Calculated properties

Compound	Symmetry	System	Theory	Remark	0 K emission peak width (FWHM) for capture of a VBM hole by the -2 charge state [eV]
monoclinic HfO2	P21/c	Cr on Hf's site, net spin 3 μB at charge -1 and 4 μB at charge -2	DD-r2SCAN	one vibration describes it poorly; the host also self-traps holes; such values missed their lab check	0.48